We ran transition-state theory on RPBE//r²SCAN+rVV10 on the reaction Si-H* + SiCl4 → Si-SiCl3* + HCl (ligand exchange on a hydrogen-ended surface) on hydrogen-terminated Si(111) surface with one H atom bonded to each topmost Si (A_cell = 1.15 nm²) (remark: not checked against measurements) and found that its log10 of the rate of crossing the barrier in s⁻¹ (from the gas at 1 Torr, per free site, 100 °C) is -42.0, its log10 of the rate of crossing the barrier in s⁻¹ (from the gas at 1 Torr, per free site, 200 °C) is -32.6, its log10 of the rate of crossing the barrier in s⁻¹ (from the gas at 1 Torr, per free site, 300 °C) is -26.5 and its log10 of the rate of crossing the barrier in s⁻¹ (from the gas at 1 Torr, per free site, 400 °C) is -22.1.
We ran transition-state theory on r²SCAN+rVV10 on the etch step NF3(g) → 3 F (each on 3 Ti) + N (on 3 Ti) (NF3 breaking its N-F bond) on bare Ti(0001) (1.19 nm² cell) (remark: not checked against measurements; r2SCAN+rVV10's magnetism here may be an artefact) and found that its log10 of the rate of crossing the barrier in s⁻¹ (from the gas at 1 Torr, per free site, 600 °C) is 4.3.
When the etch step (*O)2SiF2 + HF(g) → (*O)SiF3 + *OH (HF breaking the Si-O back bond) on α-quartz SiO2(0001) with 9.7 geminal OH groups per nm² (1.44 nm² slab cell) is calculated with transition-state theory on rev-vdW-DF2//r²SCAN+rVV10 (remark: r2SCAN+rVV10 missed its lab check on barriers; a higher saddle may lie on the way), the log10 of the rate of crossing the barrier in s⁻¹ (from the gas at 1 Torr, per free site, 25 °C) is -11.7, the log10 of the rate of crossing the barrier in s⁻¹ (from the gas at 1 Torr, per free site, 250 °C) is -5.7, the log10 of the rate of crossing the barrier in s⁻¹ (from the gas at 1 Torr, per free site, 600 °C) is -2.5, the log10 of the rate constant of crossing the barrier in s⁻¹ (from the adsorbed state, 25 °C) is -11.4, the log10 of the rate constant of crossing the barrier in s⁻¹ (from the adsorbed state, 250 °C) is -1.3 and the log10 of the rate constant of crossing the barrier in s⁻¹ (from the adsorbed state, 600 °C) is 4.0.
When the etch step (*Ge)(*GeCl)(*Si)SiCl + HCl(g) → (*GeCl)(*Si)SiCl2 + *GeH (HCl breaking the Si-Ge back bond) on Si0.5Ge0.5(100) (2×1) reconstruction with one Cl on each atom of the dimers (1.22 nm² slab cell) is calculated with transition-state theory on ωB97M-V//r²SCAN+rVV10 (remark: r2SCAN+rVV10 missed its lab check on barriers; one random arrangement of the alloy), the log10 of the rate of crossing the barrier in s⁻¹ (from the gas at 1 Torr, per free site, 25 °C) is -24.5, the log10 of the rate of crossing the barrier in s⁻¹ (from the gas at 1 Torr, per free site, 250 °C) is -12.8, the log10 of the rate of crossing the barrier in s⁻¹ (from the gas at 1 Torr, per free site, 600 °C) is -6.4 and the log10 of the rate constant of crossing the barrier in s⁻¹ (from the adsorbed state, 25 °C) is -17.9.